First-principles data

Calculations on the reaction C3H8ClSi* + H2 → SiMe3Cl + H* at a full inhibitor layer of chlorotrimethylsilane (bound by SiMe3Cl → SiC3H8Cl* + ½ H2; 1.9 per nm²) on bare Ru(0001) (1.57 nm² cell, gas at 10 Pa) with transition-state theory on r2SCAN+rVV10 (remark: this method missed its lab check on layers' densities and losses; a barrierless path may exist; a higher saddle may lie on the way; some of the layer's molecules broke further as it was packed; the reference surface relaxed to a lower form; the surface rearranged as it relaxed) yield a log10 of the reaction probability per collision (250 °C) of -5.6.

With DFT (r2SCAN), we obtain for a free-standing 0.65 nm diameter [100] nanowire of Nb (Im-3m) (6 atoms per repeat) (remark: this method missed its lab check on elements' work functions; magnetic here, unlike the bulk, perhaps spuriously) a work function of 3.51 eV.